Computed values

Formula  Case  Functional  Remark  Core-level O 1s binding energy (from the vacuum level of the adsorbate-free surface, calibrated to one measured line) [eV]  Core-level O 1s binding-energy shift (relative to the substrate's own line) [eV]
amorphous SiO₂ with 4.1 OH groups/nm²  surface O atom (bonded to Si, and to Si of the adsorbate; 0.4 Å below the adsorbate-free surface's top heavy atom) beside the adsorbed product of the step O-Si(nPr)Cl2* + H2O → O-Si(nPr)Cl(OH)* + HCl (earlier: Si(nPr)Cl3 binds at O-H and loses Cl as HCl), areal coverage of 0.69 per square nanometer  PBEsol ΔSCF on r2SCAN+rVV10 geometries  its lab check passed, but had no case like this; one small patch, and a learned potential made the glass; the surface is metastable, as it has a lower form; the product may have lower forms  538.05  -0.11